RPBE//r²SCAN+rVV10 predicts that the etch step (*Si)GeCl3 + Cl(g) → *Si• + GeCl4(g) (Cl• breaking the last Ge-Si back bond, from the Ge side) on Si(111) with a full layer of H, one on each top Si atom (cell area 1.15 nm²) (remark: not checked against measurements; without the halogen atom's spin-orbit coupling) has a ΔE_ads before reaction (negative if bound) of -0.15 eV and an energy of reaction between the separated reactants and the separated products of -1.45 eV. RPBE//r²SCAN+rVV10 gives the reaction N-AlEt2* + NH3 → N-AlEt(NH2)* + C2H6 (co-reactant's ligand exchange; following N-H* + AlEt3 → N-AlEt2* + C2H6; the grafted Al is bonded to one N and two NH2 of the surface) on β-Si₃N₄(0001) terminated with 6.0 NH₂ and 6.0 NH groups per nm² (surface supercell of 1.50 nm²) (remark: not checked against measurements) an adsorption energy of the reactant before it reacts (negative values mean binding) of 0.00 eV, an E(separated products) − E(separated reactants) of -1.14 eV, an E_rxn at the most stable site found (separated products vs. separated reactants) of -1.44 eV, a pre-desorption reaction energy, from separated reactants to adsorbed products of -1.02 eV and an E_des of the gaseous product of -0.13 eV. rev-vdW-DF2//r²SCAN+rVV10 predicts that the etch step (*Ge)(*GeH)(*Si)Si(OH) + H2O(g) → (*GeH)(*Si)Si(OH)2 + *GeH (H2O breaking the Si-Ge back bond) on (OH + H)/Si₀.₅Ge₀.₅(100) (one Si–OH and one Ge–H per dimer, alternate sides of the row) (reacting Si initially bonded to O (1.66 Å), Si (2.36 Å), Ge (2.39 Å) and Ge (2.47 Å), breaking the 2.39 Å bond, cell area 1.22 nm²) (remark: not checked against measurements; one random arrangement of the alloy) has a ΔE_ads prior to reaction (< 0 when bound) of -0.66 eV, a reaction energy ΔEr (product relative to isolated reactants) of -0.21 eV and a ΔEr for the best of the sites examined (separated reactants to product) of -0.28 eV. HSE06-D3(BJ)//r²SCAN+rVV10 with a ωB97M-V cluster correction gives the etch step (*O)3Sn(OH) + HCl(g) → (*O)3SnCl + H2O(g) (HCl replacing OH; Sn in place of the reacting Si atom) on low-cristobalite SiO₂(101) carrying 4.9 single silanol (≡Si–OH) sites per nm² (in-plane cell area of 1.63 nm²) (remark: not checked against measurements) a ΔE_ads prior to reaction (< 0 when bound) of -0.35 eV, a net energy change from isolated reactants to isolated products of -0.57 eV, an energy change on forming the adsorbed products from the separated reactants of -1.15 eV and a desorption energy of the gas-phase product of 0.58 eV. RPBE//r²SCAN+rVV10 gives the etch step *GaF3 + HCl(g) → *GaF3-Cl + H (on 1 O) (HCl splitting its H-Cl bond) on fluorinated β-Ga2O3(010), with 2.9 terminal F and 8.7 bridging F per nm² (in-plane cell area of 1.37 nm²) (remark: not checked against measurements; the surface is metastable, as it has a lower form) a ΔE_ads prior to reaction (< 0 when bound) of -0.02 eV and an energy of the same dissociation (from the separated reactants to its lowest product found, which may be bonded otherwise than in the equation) of -0.37 eV. HSE06-D3(BJ)//r²SCAN+rVV10 predicts that the reaction NH3(g) → NH2* + H* (dissociative adsorption) at two neighbouring atoms of a step's edge (bare C and bare C) on otherwise H-covered 4H-SiC(0001) with bilayer steps (2.62 nm² cell) (remark: not checked against measurements) has an adsorption energy of the reactant before it reacts (negative values mean binding) of -1.40 eV and a ΔE_rxn from the separated reactants to the product of -2.96 eV. HSE06-D3(BJ)//r²SCAN+rVV10 predicts that the reaction O-H* + SiH4 → O-SiH3* + H2 (first ligand exchange) on hydroxylated α-Al2O3(0001), with 15.3 bridging OH per nm² (1.37 nm² cell) (remark: not checked against measurements) has an adsorption energy of the reactant before it reacts (negative values mean binding) of -0.37 eV, an E(separated products) − E(separated reactants) of 0.75 eV, an E_rxn at the most stable site found (separated products vs. separated reactants) of -1.00 eV, a pre-desorption reaction energy, from separated reactants to adsorbed products of 0.63 eV and an E_des of the gaseous product of 0.12 eV. ωB97M-V//r²SCAN+rVV10 predicts that the ligand transfer F* + AlH(CH3)2 → H* + AlF(CH3)2, which hands H to a top Hf atom (originally bonded to 5 F and 3 O) on fluorinated monoclinic HfO2(-111), with 18.3 F per nm² (1.31 nm² cell) (remark: not checked against measurements; the starting site has a lower form; the surface is metastable, as it has a lower form) has a ΔE_ads before reaction (negative if bound) of -1.74 eV. r²SCAN+rVV10 gives the etch step (*Ge)2(*GeCl)GeCl + H2O(g) → (*Ge)2(*GeCl)Ge(OH) + HCl(g) (H2O replacing Cl) on Ge(100)-(2×1), with one Cl on each dimer atom (1.28 nm² cell) (remark: not checked against measurements) a ΔE_ads prior to reaction (< 0 when bound) of -0.59 eV, a net energy change from isolated reactants to isolated products of 0.55 eV, an energy change on forming the adsorbed products from the separated reactants of 0.25 eV and a desorption energy of the gas-phase product of 0.30 eV.